Q: What does LDA give for the Nb$_{2}$N$_{3}$(10$\bar{1}$0) surface [No. 164] (film thickness 10.4 Å)?
A: The WF is 3.39 eV.

Task: estimate the LDA result for a sheet of GeSb2Se2Te2 [R3m] (2 layers) (remark: doubtful).
Answer: WF 6.07 eV